DFT results

- CaAgSi in No. 44: r²SCAN bare plasma frequency ω_pl 3.28 eV, rms band velocity at the Fermi level 5.77 ×10⁵ m/s, ρ·λ 28.6 ×10⁻¹⁶ Ω m², minimum plasma energy ħω_p 3.07 eV, max. plasma freq. 3.45 eV, best-axis ρλ 22.5 ×10⁻¹⁶ Ω m²
- Sr5ZrTi4O15 in P4/mmm: r²SCAN density ρ 5.13 g/cc
- AgCoO2 in P63/mmc: r2SCAN+U hydrostatic pressure coefficient of the energy gap 1.1 meV/GPa, calculated ∂E_g/∂(ln V) -0.20 eV, calculated change in the smallest direct energy gap per unit volumetric strain -0.86 eV, bulk modulus (K) 185 GPa
- NaZnScCl6 in No. 163: r2SCAN+rVV10 electron DOS mass m_de 4.7 m₀, conduction-band effective DOS at 300 K 2.5e+20 cm⁻³, energy distance from the lowest conduction band to the next 0.00 eV, hole effective mass m_h* 5.9 m₀, density of states effective mass of holes 17 m₀, hole effective density of states (Nv) at 300 K 1.8e+21 cm⁻³
- CuPdOSe in No. 129: r²SCAN average Cu Bader charge 0.53 e, average Pd Bader charge -0.09 e, average O Bader charge -1.03 e, average Se Bader charge 0.58 e
- Pd3Zn2Al in No. 164: r²SCAN ρλ figure of merit along the worst transport axis 8.64 ×10⁻¹⁶ Ω m²
- ZrNiH3 in Cmcm: r²SCAN imaginary part of the interband dielectric function at 0.5 eV 23, imaginary part of the interband dielectric function at 0.75 eV 19, imaginary part of the interband dielectric function at 1 eV 13, imaginary part of the interband dielectric function at 1.25 eV 16, imaginary part of the interband dielectric function at 1.5 eV 14, imaginary part of the interband dielectric function at 2 eV 13
- Sc2HfCu3 in No. 65: r²SCAN density of states at the Fermi energy including spin-orbit interaction 0.77 per eV per atom, spin-orbit-corrected cohesive energy E_coh 4.49 eV/atom